formula	system	theory	remark	residual broken-bond count in the slab
uncovered W(110) substrate	one impact of a neutral 5 eV F atom, normal incidence, aimed 0.1 Å from the topmost W atom, impact parameters 0.10 Å to top-layer W and 1.48 Å to W lying 2.1 Å below the top, slab temperature 0 K	r2SCAN molecular dynamics	not checked against measurements; one trajectory, not a mean	0.00
uncovered Pt(111) substrate	one impact of a neutral 4 eV Xe atom, angle to normal: 45°, impact parameters: 1.09 Å and 1.00 Å (two top-layer Pt atoms), slab temperature: 0 K	r2SCAN molecular dynamics	not checked against measurements; one trajectory, not a mean	0.00
bare silicon (100) with p(2×2) dimer buckling	one impact of a neutral 5 eV H atom, normal incidence, aimed 0.1 Å from the topmost Si atom, impact parameters 0.10 Å to top-layer Si and 1.82 Å to Si lying 1.4 Å below the top, slab temperature 0 K	r2SCAN molecular dynamics	not checked against measurements; one trajectory, not a mean	0.00
fluorinated (-111) surface of monoclinic HfO$_2$ with 18.3 fluorine atoms per square nanometer	one impact of a neutral 35 eV Ar atom, incident along the normal, on a line that passes 1.14 Å from F 1.0 Å above the top and 1.30 Å from Hf 0.5 Å below the top, slab at 0 K	r2SCAN molecular dynamics	not checked against measurements; one trajectory, not a mean	0.00